DFT results

- HgMgSeTe (space group R3m), (11-20)-oriented surface, 9.0 Å thin film: PBE+D3(BJ) EA 3.77 eV